Calculated properties

* tetragonal LiAlGeS4 (space group I-4, No. 82): AFQMC on cohesion (with the RPA's size correction) cohesive energy by AFQMC 4.09 eV per atom, share of the cohesive energy that comes from correlation 36 %
* trigonal BaBi2O6 (space group P-31m, No. 162): AFQMC on cohesion (with the RPA's size correction) cohesive energy by AFQMC 4.07 eV per atom, share of the cohesive energy that comes from correlation 61.3 %
* orthorhombic CuAlSeS (space group Pmm2, No. 25): AFQMC on cohesion (with the RPA's size correction) cohesive energy by AFQMC 4.11 eV per atom, share of the cohesive energy that comes from correlation 41 %
* LiCaN (space group Pnma): AFQMC on cohesion (with the RPA's size correction) cohesive energy by AFQMC 3.50 eV per atom, share of the cohesive energy that comes from correlation 49 %
* monoclinic Sc2OS2 (space group C2/m, No. 12): AFQMC on cohesion (with the RPA's size correction) cohesive energy by AFQMC 6.02 eV per atom, share of the cohesive energy that comes from correlation 31 %
* tetragonal MgAl2SiN4 (space group I-42m, No. 121): AFQMC on cohesion (with the RPA's size correction) cohesive energy by AFQMC 5.562 eV per atom, share of the cohesive energy that comes from correlation 36 %
* elpasolite Rb2KGaF6 (space group Fm-3m, No. 225): AFQMC on cohesion (with the RPA's size correction) cohesive energy by AFQMC 4.116 eV per atom, share of the cohesive energy that comes from correlation 29 %
* trigonal CaMg2P2 (space group P-3m1, No. 164): AFQMC on cohesion (with the RPA's size correction) cohesive energy by AFQMC 3.535 eV per atom, share of the cohesive energy that comes from correlation 38 %
* cubic PTO: AFQMC on cohesion (with the RPA's size correction) cohesive energy by AFQMC 5.64 eV per atom, share of the cohesive energy that comes from correlation 47 %
* orthorhombic LiSi2N3 (space group Cmc2_1, No. 36): AFQMC on cohesion (with the RPA's size correction) cohesive energy by AFQMC 5.62 eV per atom, share of the cohesive energy that comes from correlation 36 %
* chalcopyrite magnesium silicon arsenide: AFQMC on cohesion (with the RPA's size correction) cohesive energy by AFQMC 3.463 eV per atom, share of the cohesive energy that comes from correlation 46 %
* tetragonal ordered Mg0.5Cd0.5O (space group I4_1/amd, No. 141): AFQMC on cohesion (with the RPA's size correction) cohesive energy by AFQMC 4.113 eV per atom, share of the cohesive energy that comes from correlation 40 %
* rhombohedral ScAsO3 (space group R3c, No. 161): AFQMC on cohesion (with the RPA's size correction) cohesive energy by AFQMC 5.384 eV per atom, share of the cohesive energy that comes from correlation 44 %
* rhombohedral ordered Mg0.5Zn0.5Te0.5Se0.5 (space group R3m, No. 160): AFQMC on cohesion (with the RPA's size correction) cohesive energy by AFQMC 3.01 eV per atom, share of the cohesive energy that comes from correlation 36 %
* ilmenite-type magnesium metagermanate: AFQMC on cohesion (with the RPA's size correction) cohesive energy by AFQMC 5.17 eV per atom, share of the cohesive energy that comes from correlation 37.9 %
* alpha-strontium cyanamide: AFQMC on cohesion (with the RPA's size correction) cohesive energy by AFQMC 5.64 eV per atom, share of the cohesive energy that comes from correlation 37 %
* orthorhombic CsAg2Cl3 (space group Immm, No. 71): AFQMC on cohesion (with the RPA's size correction) cohesive energy by AFQMC 2.98 eV per atom, share of the cohesive energy that comes from correlation 34 %
* alpha-strontium phosphate (space group R-3m, No. 166): AFQMC on cohesion (with the RPA's size correction) cohesive energy by AFQMC 5.79 eV per atom, share of the cohesive energy that comes from correlation 34 %
* gamma-copper iodide: AFQMC on cohesion (with the RPA's size correction) cohesive energy by AFQMC 2.866 eV per atom, share of the cohesive energy that comes from correlation 50 %; vs measured: cohesive energy 2.65 eV per atom
* antifluorite sodium oxide: AFQMC on cohesion (with the RPA's size correction) cohesive energy by AFQMC 3.062 eV per atom, share of the cohesive energy that comes from correlation 46 %; vs measured: cohesive energy 210 kcal/mol (298 K)
* rhombohedral BaSr2(AsO4)2 (space group R-3m, No. 166): AFQMC on cohesion (with the RPA's size correction) cohesive energy by AFQMC 5.13 eV per atom, share of the cohesive energy that comes from correlation 41.2 %
* chalcopyrite CaGeN2: AFQMC on cohesion (with the RPA's size correction) cohesive energy by AFQMC 4.659 eV per atom, share of the cohesive energy that comes from correlation 47 %
* BaCa2Sb2 (space group P-3m1): AFQMC on cohesion (with the RPA's size correction) cohesive energy by AFQMC 3.441 eV per atom, share of the cohesive energy that comes from correlation 37 %
* hexagonal Na2LiP (space group P6_3/mmc, No. 194): AFQMC on cohesion (with the RPA's size correction) cohesive energy by AFQMC 2.39 eV per atom, share of the cohesive energy that comes from correlation 44.2 %